Calculated properties

According to HSE06 on r²SCAN geometries, an O atom (bonded to 4 In; 3.49 Å from the defect) at interstitial H (charge -1; as a hydroxyl; nearest metals In at 2.3 Å, In at 2.6 Å, In at 2.7 Å, In at 2.8 Å and In at 3.0 Å) in In₂O₃ in the amorphous state (remark: such values missed their lab check; a learned potential made the glass; it may ionize in a larger cell; metals trap two of the electrons, and in HSE06 such forms are almost never as stable as charge +1; includes a lasting rearrangement of the glass) has a quadrupole coupling C_Q of ¹⁷O of 1.87 MHz. At the r²SCAN+rVV10 level, the reaction WCl4* → WCl3* + Cl* (further dissociation; following WCl5 → WCl4* + Cl*; the grafted W is bonded to four Mo of the surface) on clean Mo(110) (1.12 nm² simulation cell) (remark: not checked against measurements) shows an activation barrier of 0.17 eV. According to B2GP-PLYP-D3(BJ)//ωB97X-D3(BJ), the gas-phase dissociative ionization e⁻ + Nb(NtBu)(NEt2)2 → Nb(NtBu)(NEt2) + NEt2⁺ (rearranged) + 2 e⁻ (remark: not checked against measurements; a ground state's spin is unsure) has a thermochemical threshold energy at 0 K of 9.15 eV. According to r²SCAN+rVV10, the etch step (*O)3SiF + H2O(g) + H2O(g) → (*O)2SiF(OH) + *OH + H2O(g) (H2O breaking the Si-O back bond, with a second H2O as the proton's relay) on OH-terminated amorphous SiO₂ (4.1 OH nm⁻²) (reacting Si: initial d(Si-F) = 1.58 Å, d(Si-O) = 1.60, 1.61, 1.63 Å, 1.61 Å bond broken, 1.45 nm² supercell) (remark: one patch of a glass that a learned potential made; one site of one small amorphous model; the reference surface relaxed to a lower form; the surface is metastable, as it has a lower form) has a zero-point correction to the co-adsorption energy of both molecules before reaction of 0.17 eV. At the LAK on r²SCAN geometries level, an In atom (bonded to 5 O; 2.48 Å from the defect) at interstitial H (charge +1; as a hydroxyl; nearest metals In at 2.5 Å, In at 2.7 Å, In at 2.7 Å, Ga at 2.7 Å and Ga at 2.8 Å) in InGaZnO₄ in the amorphous state (remark: such values missed their lab check, which had only other elements; a learned potential made the glass) shows a quadrupole coupling C_Q of ¹¹⁵In of -286 MHz. At the harmonic transition-state theory on r²SCAN+rVV10//rev-vdW-DF2 level, the surface reaction COH_ads → CO_ads + H_ads on single-crystal Ru(0001) (remark: the same calculation in rev-vdW-DF2 missed its lab check on barriers) shows a log10 of the forward rate constant in s⁻¹ (200 °C) of 3.5, a log10 of the forward rate constant in s⁻¹ (300 °C) of 5.1, a log10 of the forward rate constant in s⁻¹ (400 °C) of 6.2 and a log10 of the backward rate constant in s⁻¹ (300 °C, per site at unit coverages) of -3.2. According to PBE0-D3(BJ), the gas-phase reaction GaCl(NMe2)2 → Ga(NMe2)2 + Cl (remark: not checked against measurements) has a bond dissociation enthalpy at 298 K of 436.2 kJ/mol and a reaction entropy at 298 K and 1 bar of 136 J/(mol K). At the HSE06 level, a P vacancy in zinc blende GaP in F4̄3m (charge 0, spin 1/2, about Cs symmetry, nucleus: Ga with 3 P at 2.35 to 2.41 Å, with the most spin, mean of 2 alike) (remark: this charge is never the stable one) shows a net spin on the atom (in its Voronoi cell) of 0.171 electrons, a net s spin on the atom (in its PAW sphere) of 0.040 electrons, a net p spin on the atom (in its PAW sphere) of 0.078 electrons and a net d spin on the atom (in its PAW sphere) of 0.004 electrons.